dissociation of adsorbed H2 into 2 adsorbed H atoms on Mo(321) at an I precoverage of 6.3 nm⁻², in-plane cell area 1.11 nm²
functional: optB88-vdW//rev-vdW-DF2
remark: the same calculation in rev-vdW-DF2 missed its lab check on clean surfaces' barriers; getting through the layer probably has a higher barrier; the saddle is mainly another motion than the bond's breaking; it binds differently on the clean surface
transition-state energy relative to that on the clean surface, both referenced to the gas phase: 0.43 eV